r²SCAN+rVV10 predicts that Ba2ThS4 [Pbam] has an average volume per atom of 30.4 Å^3/atom.

HSEsol gives Ca3PbSe4 [No. 47] an average volume per atom of 26.3 Å^3/atom.